DFT results

aluminium fluoride (I4132, cubic) / r2SCAN+rVV10 / ρ: 2.28 g cm⁻³ / energy relative to competing phases: 160 meV atom⁻¹ / E_coh per atom: 5.35 eV atom⁻¹ [experiment: AlF3 (R-3c): cohesive energy = 5.35 eV per atom (heats of formation); AlF3 (trigonal, R-3c): density = 3.1 g/cm³]
HoMo6Se6S2 (R-3, rhombohedral) / r2SCAN+rVV10 / average volume per atom: 19.6 Å³/atom
MgBeGeSe4 (I-4) / r2SCAN+rVV10 / ρ: 4.25 g cm⁻³ / energy relative to competing phases: 46 meV atom⁻¹ / E_coh per atom: 3.72 eV atom⁻¹
Ca2AlTaO6 (P21/c) / r2SCAN / magnetic moment per atom: 0.00 μB/atom